Computed values

BiYLi2S4 (#12) | SevenNet-l3i5+D3(BJ) (machine-learned potential) | compression modulus: 51 GPa
Ge2SSe (#123) | optB88-vdW | compression modulus: 59 GPa
chalcopyrite SnCdSb2 | LDA | compression modulus: 46 GPa
Fe2Co3Ni3 (Pmmm) | MEAM (force field) | compression modulus: 206 GPa
Ga2PAs (Pmn21) | r²SCAN | compression modulus: 80 GPa
MnCdTe2 (#123) | GGA-PBE (remark: not the ground state) | compression modulus: 49 GPa [experiment: Cd0.5Mn0.5Te (alloy, zincblende, F-43m): bulk modulus 40 GPa (ultrasonic)]
AlGaNP (#160) | PET-OMAD-S (machine-learned potential) | compression modulus: 108 GPa
SiGe (#166) | PET-OMAD-S (machine-learned potential) | compression modulus: 76 GPa
4H-elemental silicon | CHGNet 0.3.0 (machine-learned potential) | compression modulus: 75 GPa [experiment: Si (Fd-3m): bulk modulus 100 GPa (single crystal, 298 K, from single-crystal elastic constants)]
Pd2Te2SeS (Pm) | PET-MAD-S 1.6 (machine-learned potential) | compression modulus: 52 GPa
Cr2Hf4CN (#164) | PET-OMat-S (machine-learned potential) | compression modulus: 160 GPa
B2 YMg, relaxed from Pmma | GGA-PBEsol | compression modulus: 43 GPa [experiment: bulk modulus 42 GPa (Voigt average from measured stiffnesses)]
Sn2PbC3 (#156) | PET-OMat-S (machine-learned potential) | compression modulus: 106 GPa
zincblende tin monocarbide (#216) | r2SCAN+rVV10 | compression modulus: 140 GPa
CdHg4S5 (Imm2) | GGA-PBEsol | compression modulus: 60 GPa
Sn5Cu3Au3Sb (#156) | MACE-MPA-0 (machine-learned potential) | compression modulus: 69 GPa